First-principles data

Calculations on a Ti₃Sc gate electrode on a-Al₂O₃ with r²SCAN (remark: a learned potential made the glass; this method failed a lab check: effective work function on HfO₂) yield a Φm,eff of 3.59 eV.
With r2SCAN+rVV10 with HSE06 band edges, we obtain for cuprite Cu₂O(110) covered by marcasite-type CuSe₂(010) (remark: this method failed a lab check: a barrier's change between two metals on one substrate) a Schottky barrier height for electrons of 1.11 eV and a Schottky barrier height for holes of 0.843 eV.
Calculations on P41212 SiO2(001) on R-3m AgScO2(01-12) with r2SCAN+rVV10 with HSE06 band edges yield a valence band offset ΔEv (positive if lower in AgScO₂) of -2.04 eV and a conduction band offset ΔEc (positive if lower in AgScO₂) of 2.00 eV.
With r²SCAN, we obtain for double perovskite Sr₂YSbO₆ (partner: Al(001), face: (0 1 0)) a W_adh with Al(001) (DFT, r²SCAN) of 1.78 J/m², an adhesion-to-cohesion ratio for contact with aluminum (001) at the r²SCAN level of 0.83 and a γ_int with Al(001) (r2SCAN) of 0.68 J/m².
With r2SCAN+rVV10 with HSE06 band edges, we obtain for Fm-3m Au(111) on F-43m BP(110), fit 2 (remark: this method failed a lab check: a barrier's change between two metals on one substrate) a Schottky barrier height for electrons of 1.13 eV and a Schottky barrier height for holes of 0.820 eV. Experimentally, Au on BP has a Schottky barrier for holes of 0.87 eV (300 K).
Calculations on orthorhombic PtSi(101) deposited on trigonal CaCd₂P₂(0001) with r2SCAN+rVV10 (remark: this method failed a lab check: work of separation) yield a work of interfacial separation of 1.30 J/m².
Calculations on the Au(110)–single-layer MoSSe (S side down) interface with r2SCAN+rVV10 yield a rigid work of separation of 0.842 J/m², a vertical distance between the monolayer and the surface of 2.45 Å, a WF of the contact of 5.05 eV and a sheet-induced vacuum level shift of -0.978 eV.
With a dielectric-dependent hybrid + SOC, we obtain for the PbSn₀.₂₅Hf₀.₇₅O₃/LaY₀.₇₅Al₀.₂₅O₃ interface, (001) orientation, at the in-plane lattice constant of LaScO₃ (remark: this method failed a lab check: barrier for electrons) a conduction band offset ΔEc (positive if lower in PbSn0.25Hf0.75O3) of 2.80 eV.
Calculations on a BaW gate electrode on a-Al₂O₃ with r²SCAN (remark: a learned potential made the glass; this method failed a lab check: effective work function on HfO₂) yield a Φm,eff of 3.33 eV.
With r2SCAN+rVV10 with HSE06 band edges, we obtain for an orthorhombic CrSBr(001)/cubic TiCoSb(110) stack a valence band offset ΔEv (positive if lower in TiCoSb) of -0.908 eV and a conduction band offset ΔEc (positive if lower in TiCoSb) of -0.575 eV.
With r2SCAN+rVV10, we obtain for the ZrNI/SbI₃ vdW heterojunction a binding energy per unit area of 11.5 meV Å⁻², a vertical distance between the layers of 3.78 Å and an interface dipole barrier of -0.0186 eV.
With r2SCAN+rVV10, we obtain for rhombohedral LiCoO₂(0001) deposited on ferroelectric orthorhombic HfO₂(110), fit 2 a work of interfacial separation of 1.81 J/m², a shortest interatomic distance across the interface of 1.75 Å and a potential step due to the interface dipole of -1.63 eV.
Calculations on CsCl-type SmRh(110) deposited on orthorhombic BiVO₄(010) with r2SCAN+rVV10 (remark: this method failed a lab check: work of separation) yield a work of interfacial separation of 1.93 J/m².
Calculations on hexagonal NbN(101̄0) deposited on tetragonal BaNb₄O₆(001) with r2SCAN+rVV10 yield a work of interfacial separation of 2.12 J/m², a shortest interatomic distance across the interface of 2.15 Å and a contact potential difference of 2.33 eV.
Calculations on Pm-3m HoMg(110) on Cmce P(010) with r2SCAN+rVV10 with HSE06 band edges (remark: this method failed a lab check: a barrier's change between two metals on one substrate; 4f levels left out) yield a Schottky barrier height for electrons of 0.241 eV and a Schottky barrier height for holes of 0.152 eV.
Calculations on the Ga₀.₆₈₇₅Al₀.₃₁₂₅As/Al₀.₃₁₂₅Ga₀.₆₈₇₅As₀.₈₁₂₅P₀.₁₈₇₅ interface, (001) orientation, at the in-plane lattice constant of GaAs with HSE06 + SOC yield a conduction band offset ΔEc (positive if lower in Ga0.6875Al0.3125As) of 0.0848 eV, a valence band offset ΔEv (positive if lower in Al₀.₃₁₂₅Ga₀.₆₈₇₅As₀.₈₁₂₅P₀.₁₈₇₅) of 0.0618 eV, a calculated band gap of Ga0.6875Al0.3125As of 1.72 eV and a calculated band gap of Al₀.₃₁₂₅Ga₀.₆₈₇₅As₀.₈₁₂₅P₀.₁₈₇₅ of 1.86 eV.
Calculations on tetragonal ZnF₂(101) covered by fcc Al(111) with r2SCAN+rVV10 with HSE06 band edges (remark: this method failed a lab check: a barrier's change between two metals on one substrate) yield a Schottky barrier height for electrons of 1.32 eV and a Schottky barrier height for holes of 4.83 eV.
Calculations on rhombohedral YOF(0001) deposited on rhombohedral NaYS₂(0001) with r2SCAN+rVV10 yield a work of interfacial separation of 0.598 J/m², a shortest interatomic distance across the interface of 2.50 Å and a potential step due to the interface dipole of 1.55 eV.
Calculations on cubic SiGe(110) deposited on cubic CeO₂(110) with r2SCAN+rVV10 yield a work of interfacial separation of 2.21 J/m², a shortest interatomic distance across the interface of 1.66 Å and a potential step due to the interface dipole of 1.74 eV.
With r2SCAN+rVV10, we obtain for rock-salt LiF(100) deposited on monoclinic Al₂O₃(100) a work of interfacial separation of 1.41 J/m², a shortest interatomic distance across the interface of 1.97 Å and a potential step due to the interface dipole of -1.40 eV.
With r2SCAN+rVV10, we obtain for Im-3m Nb(110) on Pnma LaYO3(100) (remark: this method failed a lab check: work of separation) a work of interfacial separation of 1.90 J/m².
With r2SCAN+rVV10 with HSE06 band edges, we obtain for an orthorhombic Ca₃SiO(100)/cubic Ge(110) stack a valence band offset ΔEv (positive if lower in Ge) of -0.0324 eV and a conduction band offset ΔEc (positive if lower in Ge) of -0.150 eV.
With r2SCAN+rVV10 with HSE06 band edges, we obtain for I-42d CuInS2(101) on Pnma YCuS2(100) a valence band offset ΔEv (positive if lower in YCuS₂) of 0.645 eV and a conduction band offset ΔEc (positive if lower in YCuS₂) of -0.818 eV.
Calculations on TiO₂(101) (P4₂/mnm) deposited on rhombohedral MgB₉N(0001) with r2SCAN+rVV10 yield a work of interfacial separation of 1.83 J/m², a shortest interatomic distance across the interface of 1.41 Å and a potential step due to the interface dipole of 0.313 eV.